DFT results

LiScO$_{2}$ (space group I4$_{1}$/amd)
functional: G0W0@r²SCAN
calculated E$_{g}$^dir (G0W0+SOC): 6.78 eV
calculated direct QP gap minus fundamental QP gap (G_0W_0, SOC included): 0.00 eV

defect chalcopyrite CdGa$_{2}$Te$_{4}$
functional: G0W0@r²SCAN (with r²SCAN's spin-orbit coupling added)
calculated E$_{g}$^dir (G0W0+SOC): 1.91 eV
calculated direct QP gap minus fundamental QP gap (G_0W_0, SOC included): 0.00 eV

AgZn2AlTe4 (space group I-42m)
functional: G0W0@r²SCAN (with r²SCAN's spin-orbit coupling added)
calculated E$_{g}$^dir (G0W0+SOC): 2.12 eV
calculated direct QP gap minus fundamental QP gap (G_0W_0, SOC included): 0.00 eV

wurtzite MgTe
functional: G0W0@r²SCAN (with r²SCAN's spin-orbit coupling added)
calculated E$_{g}$^dir (G0W0+SOC): 3.88 eV
calculated direct QP gap minus fundamental QP gap (G_0W_0, SOC included): 0.00 eV